Computed values

Compound; Symmetry; Functional; Result
Zr3TiSe8; Immm; PET-OMat-S (machine-learned potential); formation energy from the elements -1.1 eV atom⁻¹
SrMgAg5; I-4m2; DFT (r2SCAN); volume per atom 21 A^3/atom